Simulation summary

1. yttrium hexacyanocobaltate (YCo(CN)6) (space group P63/mmc), Cu_i defect: r2SCAN single-atom copper binding energy in the host -1.79 eV, ΔV on adding one Cu atom 14.9 Å3, change in total magnetization of the cell upon insertion of one Cu atom 1 μ_B
2. wolframite-type scandium niobate (space group P2/c), Cu_i defect: r2SCAN single-atom copper binding energy in the host -3.63 eV, ΔV on adding one Cu atom 10.2 Å3, change in total magnetization of the cell upon insertion of one Cu atom 1 μ_B
3. Au5 Pd7 (space group C2/m), Cu_i defect: r2SCAN single-atom copper binding energy in the host -2.15 eV, ΔV on adding one Cu atom 20.9 Å3, change in total magnetization of the cell upon insertion of one Cu atom 0.00 μ_B